First-principles data

formula	system	theory	remark	result
gaseous ZnMe(OH)⁻	doublet, anion of: hydroxo(methyl)zinc	ωB97X-D3(BJ)	more diffuse functions might bind the anion more; the ion is at best metastable	charge on the Zn atom from Hirshfeld population analysis (HPA) -0.04 e; Hirshfeld charge on the CH₃ ligand -0.47 e; q_Hirshfeld(OH) -0.48 e; Hirshfeld ρ_s(Zn) 0.65; CH3 spin population (Hirshfeld) 0.23; sum of Hirshfeld spin populations on O and H of the hydroxo ligand 0.12
low-density non-crystalline InGaZnO4 (mass density 4.75 g/cm³)	Zn atom (bonded to 3 O at 1.91 to 1.95 Å), defect-free, quenched sample 8	r2SCAN	such values missed their lab check; a learned potential made the glass	nuclear quadrupole coupling constant C_Q of ⁶⁷Zn 45.3 MHz; η_Q 0.20
solid Zn(C14H28N3OS)2 (C14H28N3OS has SMILES CC(C)N(C(=O)N=C([S-])N(C(C)C)C(C)C)C(C)C)	molecular crystal, space group P21, 2 formula units per primitive cell	r²SCAN-D4//rev-vdW-DF2	the same calculation in rev-vdW-DF2 missed its lab check on differences between like compounds	sublimation energy excluding zero-point and thermal contributions 159.0 kJ/mol; solid-to-gas enthalpy change at 298 K 156.2 kJ/mol; static sublimation energy (D4 dispersion term only) 115.4 kJ/mol
ZrO2 (polar orthorhombic, Pca2_1) co-doped with Gd on 12.5% and Si on 6.25% of cation sites, with charge-compensating vacancies on 3.12% of the O sublattice	stress-free, one quasi-random Zr26Gd4Si2O62 cell	LDA	not checked against measurements; the polar phase is strongly distorted	one third of the trace of the optical dielectric tensor 5.21
amorphous oxide with a metal composition of In:Ga:Zn = 2:1:1	In atom (bonded to 5 O at 2.08 to 2.17 Å), defect-free, quenched sample 2	r²SCAN with semicore states	such values missed their lab check, which had only other elements; a learned potential made the glass; the sign means little, as η is near 1	C_Q(¹¹⁵In) 167 MHz
gas-phase reaction TaF5 + H2S → TaF4(SH) + HF	-	ωB97M-V//PBE0-D3(BJ)	not checked against measurements; the saddle lies below the separated products; the barrier from the reactants' complex may be much higher	H_TS − ΣH(separated reactants) at 298 K, one step 36.0 kJ/mol; G_TS − ΣG(separated reactants) at 298 K and 1 bar, one step 80 kJ/mol; G_TS − ΣG(separated reactants) at 500 K and 1 bar, one step 109 kJ/mol; G_TS − ΣG(separated reactants) at 700 K and 1 bar, one step 138 kJ/mol
amorphous oxide with a metal composition of In:Ga:Zn = 4:2:3	Zn atom (bonded to 4 O at 1.96 to 2.08 Å), defect-free, quenched sample 5	LAK on r²SCAN geometries	such values missed their lab check; a learned potential made the glass	nuclear quadrupole coupling constant C_Q of ⁶⁷Zn -19.8 MHz
aqueous cleavage of the Sn-O bond of Sn(OH)3-OGa(OH)2(H2O) (a cluster model of an oxide of In, Ga, Zn or Sn, such as IGZO or ITO) by acid hydrolysis with H3O⁺	3 further explicit waters, etchant at 1 mol/L, hydrolysis	ωB97M-V/C-PCM//B3LYP-D4	this method missed its lab check; includes the metal's uptake of water; the metal may hold too few waters; forms with a further bridge, which can be much lower, were left out	complexation free energy at 25 °C (reactant complex minus separated reactants) -66.9 kJ/mol; Gibbs energy of the transition state relative to the separated reactants (Sn-O breaks and H transfer, 25 °C) -23.1 kJ/mol; ΔG_PC relative to isolated reactants (T = 25 °C) -56.6 kJ/mol